Computed values

formula	symmetry	case	functional	remark	result
(100)-oriented LaRhAsO surface	P4/nmm	film thickness 8.2 Å	AM05	-	computed band gap 0.00 eV
NbRhSi	Pnma	V_Rh^{0} defect, 24-atom cell, μi = μi(pure element)	PET-OMAD-S (machine-learned potential)	-	formation enthalpy 2.93 eV
Zr4AuGaN2	P-6m2	-	PET-OMAD-S (machine-learned potential)	-	lowest zone-centre optic mode frequency (negative when imaginary) 60.96 cm-1
CsRbHgSn	Amm2	-	DFT-r2SCAN	-	computed largest energy gap near the Fermi level 0.462 eV; computed highest occupied to lowest unoccupied eigenvalue gap 0.462 eV
Ti5TaN6	C2/m	-	DFT-r2SCAN	-	cell volume per atom 9.7 Å3/atom
(110)-oriented MgZrRhIn surface	F-43m	film thickness 4.6 Å	PBEsol+DMFT	-	computed band gap 0.00 eV
In2GaAl4P7	Cm	V_In^{0} defect (site 1 of 2), 28-atom cell, μi = μi(pure element)	DFT-HSE06	doubtful: it includes the strain energy of another functional's geometry	formation enthalpy 4.89 eV
PtPdAgB	R3m	-	PET-OMAD-S (machine-learned potential)	-	incompressibility 129 GPa
Cs2ScTlI6	R-3	Se_I defect, sublattice concentration 1/18	DFT-r2SCAN	-	substitution energy E_sub 1.58 eV
(010)-oriented RhGeO4 surface	Cmmm	film thickness 12.6 Å	DFT-PBEsol	-	work function Φ 6.74 eV
In2SnBr2I2	P-1	Br_I^{0} defect, 35-atom simulation cell	DFT-PBEsol	-	average outward breathing displacement of the defect's nearest neighbours -0.098 angstrom; greatest distance moved by any host atom 0.166 angstrom
PtNi3Al6	P3m1	-	MACE-MPA-0 (machine-learned potential)	-	VRH shear modulus G 80.71 GPa; aggregate Young's modulus Y (VRH) 204.2 GPa; single-crystal elastic constant C11 234.8 GPa; single-crystal elastic constant C12 91.49 GPa; single-crystal elastic constant C13 88.01 GPa; single-crystal elastic constant C33 306.8 GPa
MnRh2Al	Fm-3m	-	PBEsol+DMFT	-	largest paramagnetic-state d-shell local moment at long times 3.880 μ_B; highest instantaneous on-site magnetic moment of the d electrons 4.000 μ_B
Li3Ba2NbN4	C2/c	V_Ba^{0} defect, 60-atom simulation cell	DFT-PBEsol	-	computed largest energy gap near the Fermi level 2.417 eV; computed highest occupied to lowest unoccupied eigenvalue gap 0.000 eV
In2AlAs2Sb	I-4m2	-	HISS+SOC	-	computed min. direct gap 0.876 eV
TaNb2W3C3	P3m1	Nb_Ta^{0} defect, 36-atom simulation cell	SG4	-	near-Fermi-level density of states (DOS, window half-width ≈ 0.4 eV) 0.365 states/eV per atom
(110)-oriented HfZrAg surface	P4/mmm	film thickness 9.0 Å	DFT-r2SCAN	-	E_surf 1.94 J/m²
TiNbFe4	F-43m	neutral Fe-on-Ti antisite, 24-atom cell	PBEsol+DMFT	-	largest paramagnetic-state d-shell local moment at long times 2.221 μ_B; highest instantaneous on-site magnetic moment of the d electrons 2.592 μ_B
Ni4Au2Cu3	C2/m	-	DFT-r2SCAN	-	volumetric mass density 12.23 g cm⁻³; mean NN distance 2.544 angstrom; unit-cell edge length a 8.234 angstrom; unit-cell parameter b 3.657 angstrom; c-axis length 7.782 angstrom; conventional unit-cell parameter β 108.3 deg
TaW6Al	P4/mmm	V_Ta^{0} defect, 32-atom cell, μi = μi(pure element)	r2SCAN+SOC	-	formation enthalpy 4.09 eV
Ca2PbSnO6	P21/c	-	DFT-PBEsol	doubtful	hole effective mass (harmonic mean over directions) 2.599 m_e
(100)-oriented Ga5NP4 surface	Imm2	film thickness 3.7 Å	PET-OMAD-S (machine-learned potential)	-	E_surf 0.67 J/m²
KRb4AuO2Te	P4/mmm	-	DFT-PBEsol	doubtful	hole effective mass (harmonic mean over directions) 1.890 m_e
SrAu2Al2	-	(100)-oriented film, slab thickness of about 9 Å, indexed in the ordered cell, Al atoms nearest the surface replaced with In	DFT-HSE06	-	work function Φ 3.93 eV
CaMgS2	Cmcm	-	rSCAN	-	electron effective mass 0.57 m_e
Zn3Ga2Si3N8	Cmm2	neutral Zn-on-Ga antisite (next to 2 N), 32-atom cell, from the pure elements	DFT-PBEsol	doubtful	formation enthalpy 1.28 eV
Zr6NO	P-31c	P_O defect, sublattice concentration 1/4	DFT-HSE06	-	near-Fermi-level density of states (DOS, window half-width ≈ 0.4 eV) 0.441 states/eV per atom
(100)-oriented BaAlSiF surface	P4/nmm	film thickness 12.6 Å	DFT-PBEsol	-	work function Φ 3.38 eV
PtN2	Pa-3	substitutional vanadium on the Pt site, sublattice concentration 1/8	r2SCAN+rVV10	doubtful: the moment doesn't fit the electron count, so bands are partly filled on this k-mesh	total magnetic moment per cell 1.296 μ_B; largest on-site spin moment 1.548 μ_B
(101)-oriented YSc2Pd3 surface	P4/mmm	film thickness 9.4 Å	DFT-HSE06	doubtful: it includes the strain energy of another functional's geometry	E_surf 1.47 J/m²
TaPd	P4/nmm	-	DFT-PBEsol	-	near-Fermi-level density of states (DOS, window half-width ≈ 0.4 eV) 0.609 states/eV per atom
CaZnGa3	I4mm	-	DFT-HSE06	-	near-Fermi-level density of states (DOS, window half-width ≈ 0.2 eV) 0.169 states/eV per atom